## β-Si$_3$N$_4$ (P6$_3$/m, hexagonal), C$_{\mathrm{Si}}$-C$_{\mathrm{Si}}$ associate, charge -1, spin 1/2, about C1 symmetry, nucleus: N with 1 C at 1.45 Å and 2 Si at 1.75 to 1.77 Å, 1.45 Å from the atom with the most spin
DD-PBE0 on HSE06 geometries results
remark: this charge is never the stable one
isotropic hyperfine parameter A$_{iso}$ of ¹⁴N: 3.30 MHz
¹⁴N dipolar HFCC A$_{dip}$ (A∥ = A$_{iso}$ + 2A_dip): 4.18 MHz
¹⁴N nuclear quadrupole coupling constant: -3.37 MHz
net unpaired spin inside the atomic Voronoi polyhedron: 0.077 electrons